{"compound": "monoclinic CsRh5Se8", "space_group": "C2/m", "method": "r²SCAN", "effective mass of electrons [m_0]": 1.00}
{"compound": "orthorhombic C3H10N2TeZn", "space_group": "Pbcm", "method": "r²SCAN+rVV10", "effective mass of electrons [m_0]": 0.61}